Crystal; Symmetry; Functional; Heat of formation [eV/atom]
V48Ga15BC15N; P1; r2SCAN; -0.51